{"formula": "LiCo2AuO4", "sg": "P-3m1", "case": "temperature: 300", "xc": "r2SCAN+U", "directionally averaged isotopically pure lattice thermal conductivity κ_lat at 300 K from the Boltzmann transport equation with r²SCAN+U [W/m-K]": 30.55, "mean relative phonon linewidth at 300 K (r2SCAN+U) [%]": 1.0, "relative contribution of phonon coherences to the lattice thermal conductivity at 300 K (BTE, r2SCAN+U) [%]": 1, "r2SCAN+U BTE 4ph share of heat-carrying phonon scattering at T = 300 K [%]": 13, "thermal-conductivity-weighted median phonon mean free path Λ_50 at 300 K (Boltzmann transport, r2SCAN with Hubbard U) [nm]": 33.9}
{"formula": "NaCo2AuO4", "sg": "P-6m2", "case": "temperature: 300", "xc": "r2SCAN+U", "directionally averaged isotopically pure lattice thermal conductivity κ_lat at 300 K from the Boltzmann transport equation with r²SCAN+U [W/m-K]": 39.49, "mean relative phonon linewidth at 300 K (r2SCAN+U) [%]": 0.6, "relative contribution of phonon coherences to the lattice thermal conductivity at 300 K (BTE, r2SCAN+U) [%]": 0.0, "r2SCAN+U BTE 4ph share of heat-carrying phonon scattering at T = 300 K [%]": 9, "thermal-conductivity-weighted median phonon mean free path Λ_50 at 300 K (Boltzmann transport, r2SCAN with Hubbard U) [nm]": 46.7}